DFT results

CdHg2S2Se in C2 / DFT (PBEsol) / formation energy: -0.3 eV/atom
SnGe2Te6 in C2/c, No. 15 / DFT (PBEsol) (remark: without LO-TO splitting) / highest zone-center phonon: 231 cm-1
LaIn2BiTe4 in P2/m, No. 10 / SevenNet-l3i5 (machine-learned potential) / lowest optical phonon at the zone centre (negative if imaginary): 25.02 cm⁻¹
Na2ZnSnSe4 in I-42m, No. 121 / DFT (PBEsol) / hole mass (harmonic mean over directions): 1.310 m_e / shear modulus (Hill average): 4.96 GPa / Young's modulus (Hill average): 14.16 GPa / elastic constant C11: 38.08 GPa / elastic constant C12: 34.58 GPa / elastic constant C13: 24.49 GPa